{"formula": "tetragonal Ag4SO4", "sg": "I-4", "xc": "r2SCAN+D4", "theoretical bandgap [eV]": 0.18}
{"formula": "cubic LaPt4Sn12", "sg": "Im-3", "xc": "r2SCAN meta-GGA", "formation energy [eV per atom]": -0.45}